Computed values

amorphous HfO2 surface with an OH density of 6.7 nm⁻², reaction [C7H17NO2Si]H* + Hf(NMe2)4 → [C7H17NO2Si]Hf(NMe2)3* + HNMe2 (Hf(NMe2)4 = tetrakis(dimethylamido)hafnium) at a full inhibitor layer of (3-aminopropyl)triethoxysilane (bound by APTES + H* → SiC7H18NO2* + C2H6O; 1.7 per nm²), less one molecule per cell,, 1.19 nm² periodic slab, gas held at 10 Pa by transition-state theory on HSE06-D3(BJ)//r²SCAN+rVV10 (remark: not checked against measurements; one patch of a glass that a learned potential made; the reference layer relaxed to a lower form; with estimated vibrations) → log₁₀ of the net reaction rate per surface site (s⁻¹) at 150 °C, side reactions ignored -7.5, log₁₀ of the net reaction rate per surface site (s⁻¹) at 250 °C, side reactions ignored -6.9, log₁₀ of the net reaction rate per surface site (s⁻¹) at 350 °C, side reactions ignored -6.7
bare TiN(100), reaction [C8H17O3P]H* + Ru(EtCp)2 → [C8H17O3P]Ru(EtCp)* + EtCpH (Ru(EtCp)2 = bis(ethylcyclopentadienyl)ruthenium) at a full inhibitor layer of octylphosphonic acid (bound by OctPO3H2 → PC8H18O3* + ½ H2; 5.0 per nm²), less one molecule per cell,, 1.78 nm² cell by optB88-vdW//r²SCAN+rVV10 (remark: not checked against measurements; a lower path may exist; from a constrained structure, not a true saddle; its electronic state is in doubt) → E_TS − E_IS, with the adsorbed state as initial state (IS) 7.57 eV
bare (10-10) face of ruthenium, reaction MoO2Cl2 → MoO2Cl* + Cl* at a full inhibitor layer of aniline (bound by aniline → C6H6N* + ½ H2; 3.3 per nm²), less one molecule per cell,, supercell area of 0.92 nm² by rev-vdW-DF2//r²SCAN+rVV10 (remark: not checked against measurements; its electronic state is in doubt; r2SCAN+rVV10's magnetism here may be an artefact) → E(adsorbed products) − E(separated reactants) -1.66 eV
α-cristobalite SiO2(101) with 4.9 Si-H per nm², reaction Si-H* + Ru(PhEt)(Et-chd) → Si-Ru(PhEt)(Et-chd·H)* (Ru(PhEt)(Et-chd) = (1-ethyl-1,4-cyclohexadiene)(ethylbenzene)ruthenium), 1.63 nm² cell, gas at 10 Pa by transition-state theory on rev-vdW-DF2//r²SCAN+rVV10 (remark: this method missed its lab check on sticking probabilities; a lower path may exist; with estimated vibrations) → decadic logarithm of the rate coefficient in s⁻¹ for reaction out of the adsorbed state at 250 °C -2.1